Computed values

Calculations on Sr2Cd3O5 (space group Cmmm, no. 65) with DFT-r2SCAN yield a formation energy of -1.74 eV per atom.